When Br on the S site (site 2 of 2) in Cd$_{2}$MgS$_{3}$ (Immm, no. 71) (1 out of 15) is calculated with HSE06 hybrid DFT, the substitution energy is 0.53 eV.
When Si on the As site (9-fold site) in Pd$_{6}$CaAs$_{4}$ (P$\bar{6}$m2, no. 187) (1 out of 12) is calculated with HSE06 hybrid DFT (remark: doubtful: it includes the strain energy of another functional's geometry), the substitution energy is -0.81 eV.
We ran optB86b-vdW on As substituting for Si (10-fold site) in MoSi2 (Pnma) (1 in 16) (remark: doubtful: it includes the strain energy of another functional's geometry) and found that its substitution energy is 0.64 eV.
When a neutral Sn vacancy (site 2 of 2) in HgSn$_{2}$MgTe$_{4}$ (P2/m, no. 10) (supercell of 32 atoms) is calculated with AM05, the density of states within about 0.4 eV of the Fermi level is 0.286 states/eV per atom.